PBE0 run on InGaZnO4 (space group P2/m), vacancy of Ga next to a vacancy of O, an ordered alloy finished: acceptor level (0/1−) above Ev = 1.50 eV
r2SCAN+rVV10 run on orthorhombic cesium lithium mercury sulfide CsLiHgS₂ (space group Cmme), excess electron self-trapped as a small polaron finished: trapping energy E_trap = 0.42 eV, trap level below the conduction band edge = 1.44 eV, distortion energy E_dist = 1.02 eV, migration barrier = 0.06 eV
r2SCAN+rVV10 with HSE06 band edges run on hexagonal ordered Sr₀.₅Ca₀.₅P (space group P-62m), point defect V_P, 4h site at (1/3, 2/3, 0.31), under growth conditions most favorable to the defect finished: defect formation energy at the valence band maximum (q = +1) = 0.47 eV
HSE06 run on monoclinic ordered Mg₀.₂₅Zn₀.₇₅O (space group Cm), point defect Mgᵢ (remark: further charges may be stable) finished: double donor level (2+/1+) above Ev = 2.85 eV, double donor level (2+/1+) below Ec = 0.22 eV, donor level (1+/0) above Ev = 3.02 eV, donor level (1+/0) below Ec = 0.05 eV
r2SCAN run on orthorhombic AsEuNaS₄(120) slab (space group Ama2), terminated by a half-occupied layer of S over a half-occupied layer of EuS₂, a half-occupied layer of S and As finished: E_vac − EF = 5.1 eV
r2SCAN run on orthorhombic hafnium oxide HfO₂ (space group Pca2₁), potassium diffusing interstitially, polar orthorhombic, q=+1 finished: migration barrier Em in the [1 0 0] direction = 1.64 eV, upper limit of the migration energy within the (0 1 0) plane = 1.75 eV, upper limit of the migration energy for three-dimensional diffusion = 2.47 eV
HSE06 run on monoclinic zinc gold fluoride ZnAu₂F₈(001) slab (space group P2₁/c), terminated by F over F and Au, from the bulk band edges finished: electron affinity (EA) = 6.5 eV
r2SCAN with HSE06 band edges run on cubic BaF₂ (space group Fm-3m), point defect Sr_Ba finished: emission linewidth at 300 K for electron capture by the +1 charge state = 1.01 eV
HSE06 run on orthorhombic Cu₂MnS₄Si(010) slab (space group Pmn2₁), terminated by 2 S over 2 Cu, from the bulk band edges finished: VBM depth below vacuum = 5.9 eV
r2SCAN run on scandium oxide Sc₂O₃, neutral point defect V_O, bixbyite, q=0 (remark: this method missed its lab check) finished: defect formation energy (DFE) w.r.t. one half of a free O₂ molecule = 6.99 eV
r2SCAN with HSE06 band edges run on orthorhombic AsCdPSi (space group I2₁2₁2₁), point defect V_P, under the most favorable growth conditions for the defect (remark: further charges may be stable) finished: defect formation energy at the valence band maximum (q = +3) = 1.46 eV, defect formation energy at the valence band maximum (q = +2) = 1.64 eV, defect formation energy at the valence band maximum (q = +1) = 1.77 eV, defect formation energy at the valence band maximum (q = 0) = 2.35 eV, defect formation energy at the valence band maximum (q = -1) = 3.16 eV, defect formation energy at the valence band maximum (q = -2) = 4.74 eV
r2SCAN run on orthorhombic iron nitride Fe₃N(001) slab (space group C222₁), terminated by a half-occupied layer of N over 3 Fe finished: direction-averaged surface stress (tensile positive) = 0.6 N/m